Crystal & Space group & Case & Theory & Remark & ΔE$_{f}$ [eV] \\
\hline
MgGa$_{2}$O$_{4}$ (magnesium gallium oxide) & R3m, no. 160 & neutral Li$_\text{i}$ defect, 28-atom supercell, referenced to the pure elements & MACE-MPA-0 (machine-learned potential) & doubtful & 0.51 \\
Al$_{6}$C$_{3}$N$_{2}$ & R$\bar{3}$m, no. 166 & neutral V$_\text{C}$ defect (4-fold site), 33-atom supercell, referenced to the pure elements & LDA & doubtful: it includes the strain energy of another functional's geometry & 2.37 \\
t-HfO$_{2}$ & - & neutral V$_\text{O}$ defect, 24-atom supercell, Hf-rich conditions & PBE & - & 0.89 \\
WMoS$_{2}$Te$_{2}$ & P3m1, no. 156 & neutral Mo$_\text{W}$ defect, 24-atom supercell, referenced to the pure elements & rev-vdW-DF2 & - & -0.46 \\
Cu2ClBr & P213 & neutral Cu vacancy (next to 1 Br, 3 Cl and 1 Cu), 32-atom cell, from the pure elements & AM05 & - & -0.65 \\
SnGeSiN4 & Pm & neutral Si-on-Sn antisite (site 1 of 2), 28-atom cell, from the pure elements & PBE & doubtful: it includes the strain energy of another functional's geometry & -4.26 \\
In$_{3}$GaP$_{4}$ (indium gallium phosphide) & R3m, no. 160 & neutral V$_\text{In}$ defect (site 2 of 3), 32-atom supercell, referenced to the pure elements & PBEsol & doubtful & 3.94 \\
Th-Fe-Al compound ThFe$_{4}$Al$_{8}$ & C2/m, no. 12 & neutral Fe$_\text{Al}$ defect (14-fold site), 26-atom supercell, referenced to the pure elements & r²SCAN & - & 0.56 \\
NbSiC2 & R3m & neutral Si vacancy, 28-atom cell, from the pure elements & AM05 & doubtful: it includes the strain energy of another functional's geometry & 3.77 \\
SiGe5N8 & I-4 & neutral Si-on-Ge antisite (site 1 of 2), 28-atom cell, from the pure elements & r²SCAN & doubtful: it includes the strain energy of another functional's geometry & -2.41 \\
Sn$_{3}$GeO$_{8}$ & Immm, no. 71 & neutral V$_\text{O}$ defect (site 3 of 3), 24-atom supercell, referenced to the pure elements & PBE & - & 3.70 \\
hexagonal WSi$_{2}$ & - & neutral V$_\text{Si}$ defect, 27-atom supercell, W-rich conditions & r²SCAN & doubtful: it includes the strain energy of another functional's geometry & 0.77 \\